With transition-state theory on optB88-vdW//r2SCAN+rVV10, we obtain for (dimethylamino)trimethylsilane adsorbed on low-cristobalite SiO2(101) carrying 4.9 surface-bound OCH3 species per nm² (1.63 nm² slab cell, gas phase at 10 Pa) (remark: not checked against measurements; a lower, reacted state exists) a log10 of the equilibrium fractional coverage by the intact molecule, ignoring reactions (250 °C) of -8.2.

Calculations on HfCl4 adsorbed on a full inhibitor layer of thiophene (bound by thiophene → C4H4S*; 2.5 per nm²) on clean Ru(0001) surface (1.57 nm² slab cell, gas phase at 10 Pa) with transition-state theory on optB88-vdW//r2SCAN+rVV10 (remark: not checked against measurements; with estimated vibrations) yield a log10 of the equilibrium fractional coverage by the intact molecule, ignoring reactions (250 °C) of -4.4.

With transition-state theory on optB88-vdW//r2SCAN+rVV10, we obtain for acetylacetone (enol) adsorbed on bare TiN(100) surface (1.16 nm² slab cell, gas phase at 10 Pa) (remark: not checked against measurements) a log10 of the equilibrium fractional coverage by the intact molecule, ignoring reactions (250 °C) of 0.0.

With transition-state theory on rev-vdW-DF2//r2SCAN+rVV10, we obtain for 1,2-ethanedithiol adsorbed on amorphous HfO2 with 6.7 OH/nm² (1.19 nm² slab cell, gas phase at 10 Pa) (remark: not checked against measurements; one patch of a glass that a learned potential made) a log10 of the equilibrium fractional coverage by the intact molecule, ignoring reactions (250 °C) of -3.6.